When YHf3Ir2 [Pmc21, no. 26] is calculated with r²SCAN, the mean surface energy of the equilibrium shape is 1.77 J/m², the share of the equilibrium shape on its main form of face is 19 %, the flatness of the equilibrium shape is 1.14, the elongation of the equilibrium shape is 1.04, the sphericity of the equilibrium shape is 0.96 and the formation energy of a 5 nm particle is -0.519 eV per atom. We ran band alignment (HSE06, as a correction to r²SCAN) on zircon-type yttrium orthoarsenate (100) and found that its barrier for electrons from GaAs by HSE06 is 1.06 eV, its barrier for holes from GaAs by HSE06 is 3.77 eV and its limiting barrier from GaAs by HSE06 at the most stable face is 1.06 eV. When a neutral vacancy on the Se sublattice (V_{Se}) in Ag2ZnSnSeS3 [Cm, no. 8] (Se-rich chemical potentials) is calculated with r²SCANh, the defect formation energy is 1.6 eV. We ran r²SCAN on the (10-110) surface of Dy5S4 [R-3m] (remark: on (1 0 −1 10), next to Dy) and found that its barrier to splitting adsorbed H2 in r2SCAN is 0.04 eV, its energy of H2's fragments side by side in r2SCAN is -1.74 eV and its transition-state energy for splitting H2 in r2SCAN is -0.11 eV. We ran HSEsol on ordered Hg0.125Zn0.875SnAs2 [I-4, no. 82] and found that its volume is 25 Å³ per atom. We ran HSE06+D3 on Pb2Sb2Te4S [P-3m1] and found that its calculated least direct gap is 0.40 eV, its calculated band gap with spin-orbit coupling is 0.21 eV, its density is 7.47 g/cm³ and its energy above competing phases is 15 meV/atom. We ran r²SCAN on BiRuO4 [P21/c, no. 14] and found that its volume is 13 Å³ per atom. When GdSb [Fm-3m] is calculated with r²SCAN+rVV10, the largest atomic moment is 7.08 μB, the magnetisation is 0.00 T, the size of the spin polarisation at Fermi level is 0.00 % and the lead of parallel spins over the best other order is -8 meV per magnetic atom.